Simulation summary

compound; space group; functional; mean atoms-in-molecules (AIM) basin volume for Mg [Å3]; mean atoms-in-molecules (AIM) basin volume for V [Å3]; mean atoms-in-molecules (AIM) basin volume for O [Å3]; mean atoms-in-molecules (AIM) basin volume for F [Å3]
F6 Mg1 O2 V2; #1; r²SCAN+U; 5.0; 7.0; 15.5; 15.9